Computed values

Q: What does r2SCAN give for the Mg-Zr-Cu compound Mg3ZrCu8 in P3m1?
A: The atomic volume is 14.1 Å³/atom.

Q: What does r²SCAN+rVV10 give for the rubidium magnesium sulfide Rb2Mg2S3 in C2/m?
A: The atomic volume is 27.2 Å³/atom.

Q: What does r²SCAN+rVV10 give for the silver magnesium indium selenide AgMg2InSe4 in Cm?
A: The atomic volume is 26.7 Å³/atom.

Task: estimate the r2SCAN result for the Th-Hg-Sn compound ThHg2Sn in I4/mmm.
Answer: atomic volume 25.8 Å³/atom